Calculated properties

formula, space group, case, measured, functional, remark, E_surf [J m⁻²]
Cd3HgTe4, Cm, "(010) surface, 6.9 Å film", -, DFT (PBEsol), -, 0.2
W2MoSi6 (001), "C222, no. 21", thickness t = 6.6 Å, -, r2SCAN+rVV10, doubtful: it includes the strain energy of another functional's geometry, 2.4
MgSnAs2 (11-20), "R3m, no. 160", thickness t = 8.6 Å, -, DFT (r2SCAN), doubtful: it includes the strain energy of another functional's geometry, 0.6
LaBiOSe2, P4/nmm, "(100) surface, 6.2 Å film", -, PBE+D3, doubtful: it includes the strain energy of another functional's geometry, 0.8
CsI3 (001), "Pnma, no. 62", thickness t = 15.1 Å, -, DFT (LDA), doubtful: it includes the strain energy of another functional's geometry, 0.1
SiO2 (010), "Pna21, no. 33", thickness t = 7.1 Å, "SiO2 (amorphous): mean surface energy = 0.26 J/m² (296 K, total surface energy, anhydrous, heat of solution)", PET-OMAD-S (machine-learned potential), -, 2.0
Al4P2S3 (11-20), "P-6m2, no. 187", thickness t = 7.5 Å, -, DFT (PBE), -, 0.8
L10 NiFe (110), "P4/mmm, no. 123", thickness t = 3.6 Å, -, PET-OMat-S (machine-learned potential), -, 2.5
TiMoSi2 (010), "P21/m, no. 11", thickness t = 8.0 Å, -, SevenNet-0 (machine-learned potential), -, 1.6
CoCuAl2 (110), "P4/mmm, no. 123", thickness t = 10.2 Å, -, DFT (PBE), -, 1.5
HfZrO4, P21/c, "(001) surface, 5.4 Å film", -, DFT (PBEsol), doubtful: it includes the strain energy of another functional's geometry, 1.3
TiMoN2 (10-10), "P-3m1, no. 164", thickness t = 7.3 Å, -, DFT (LDA), -, 2.5